DFT results

According to r2SCAN+rVV10, ordered K1.5Li0.5PuSe3 in C2/m has a heat of formation of -1.57 eV/atom.
At the r2SCAN+rVV10 level, K2SiO2(OH)2·5H2O in P2_1 shows a heat of formation of -1.47 eV/atom.
At the r²SCAN level, NbVMn2 in Fm-3m shows a heat of formation of -0.05 eV/atom.
According to r²SCAN, Th2Ta2O9 in C2221 has a heat of formation of -3.59 eV/atom.
At the r²SCAN level, NbFeAl2 in P4/mmm shows a heat of formation of -0.28 eV/atom.
According to r²SCAN, Ga2SeS2 in Cc has a heat of formation of -0.77 eV/atom.
At the r2SCAN+rVV10 level, CsAuThTe3 in Cmcm shows a heat of formation of -1.19 eV/atom.
According to r²SCAN, YPtCuSi2 in P4/nmm has a heat of formation of -0.90 eV/atom.
According to r²SCAN, LiSr2InB4O10 in P2_1/c has a heat of formation of -2.72 eV/atom.
According to r²SCAN, V5Mn4Fe in P4/mmm has a heat of formation of -0.20 eV/atom.
At the r2SCAN+rVV10 level, C6H5NS4 in P2_1/c shows a heat of formation of 0.12 eV/atom.
At the r²SCAN level, Yb5Ir3 in P4/ncc shows a heat of formation of -0.67 eV/atom.